When Mo4Te5S3 in Cm is calculated with r2SCAN+rVV10, the average distance from the Mo site to the atoms in its nearest-neighbour shell is 2.578 Å.